Q: What does DFT-r2SCAN give for a Ga atom (bonded to 4 O; 3.12 Å from the defect) at interstitial H (charge -1; as H on metal; nearest metals Ga at 1.6 Å, Zn at 1.7 Å, Ga at 3.1 Å, Ga at 3.1 Å and Ga at 3.1 Å) in amorphous InGaZnO4 of low density (5.53 g/cm³) (remark: not checked against measurements; a learned potential made the glass; usually not the lowest form at this charge; without the cell's charged background, about 0.2 eV higher per unit of positive charge; with the core hole its sign may differ)?
A: The initial-state Ga 1s binding-energy shift (relative to its element's mean in the defect-free film) is -0.53 eV and the initial-state Ga 1s binding-energy shift (relative to the same atom without the defect) is 0.01 eV.